When an In atom (with a share of the trapped electrons; neighbours O at 2.08, 2.20, 2.25 and 2.32 Å; nearest metal In at 2.74 Å; 4.47 Å from the defect) at interstitial H (charge -1; as a hydroxyl; nearest metals Zn at 2.5 Å, In at 2.7 Å, In at 2.7 Å, Zn at 3.1 Å and In at 3.3 Å) in reduced-density amorphous InGaZnO4 (ρ = 5.24 g cm⁻³) is calculated with HSE06 ΔSCF on r2SCAN geometries (remark: not checked against measurements; a learned potential made the glass; it may ionize in a larger cell; metals trap two of the electrons, and in HSE06 such forms are almost never as stable as charge +1; includes a lasting rearrangement of the glass; without the cell's charged background, about 0.2 eV higher per unit of positive charge), the core-level In 3d binding-energy shift (relative to its element's mean in the defect-free film) is -0.83 eV.
When V_{O}–H_{i} in bixbyite indium oxide (Ia-3) (charge +1, atom: In with 5 O at 2.10 to 2.18 Å, 2.4 Å from the defect) is calculated with HSE06 ΔSCF on r2SCAN geometries (remark: such values missed their lab check, which had only other elements; the H fills the vacancy), the core-level In 3d binding-energy shift (relative to the same site in the perfect crystal) is 0.65 eV and the core-level In 3d binding-energy shift (relative to the mean over In's sites in the perfect crystal) is 0.66 eV.